compound; case; method; remark; zero-point correction to the reaction energy (from the separated reactants to the product) [eV]
(100) silicon with a 2×1 dimer reconstruction and every dimer atom singly H-terminated; "etch step F2(g) → F (on a further Si) + F (on the site's neighbour Si), with none of the surface's bonds parted (the first reaction of F2 near the Si-Si back bond of (*Si)2(*SiH)SiH; doped with P; P in place of a subsurface Si, two bonds from the site), 1.18 nm² cell"; r2SCAN+rVV10; "a state is metallic, and so sensitive to the k-mesh; for very heavy doping, and the dopant's effect is uncertain by about 0.1 eV"; 0.02